{"formula": "loss of one Cl atom from adsorbed MoCl5 to the Mo(110) surface, leaving MoCl4* and Cl*, at a boron precoverage of 23.2 atoms per nm²", "case": "slab cell with a surface area of 1.12 nm²", "xc": "r2SCAN+rVV10//rev-vdW-DF2", "remark": "the same calculation in rev-vdW-DF2 missed its lab check on clean surfaces' barriers; an adsorbed state may be short-lived; the saddle is mainly another motion than the bond's breaking; further bonds break past the saddle", "Ea of the reverse step, with the products adsorbed apart as the reference [eV]": 3.48}